Crystal & Space group & Case & Method & Remark & Electron band mass [mₑ] \\
\hline
ordered BaZr$_{0.5}$Ti$_{0.5}$O$_3$ & P4mm & - & DFT (r2SCAN) & - & 0.68 \\
Cd$_2$CaC$_3$N$_6$ & C2/m & - & DFT-PBEsol & doubtful & 0.72 \\
InSbSe$_3$ & R3m & - & PBE+D3(BJ) & - & 0.21 \\
ordered Ba$_{0.25}$Sr$_{0.75}$Cl$_2$ & Pm$\bar{3}$m & - & DFT-PBEsol & - & 0.58 \\
ordered Si$_{0.5}$Ge$_{0.5}$CO$_4$ & P1 & - & rev-vdW-DF2 & - & 0.95 \\
AlScO$_3$ & R3c & - & DFT-PBEsol & doubtful & 2.64 \\
ordered MoS$_{1.5}$Se$_{0.5}$ & C2/m & - & GLLB-SC & doubtful & 0.57 \\
brucite MgH2O2 & P-3m1 & sheet, 5 layers & PBE+D3(BJ) & - & 0.85 \\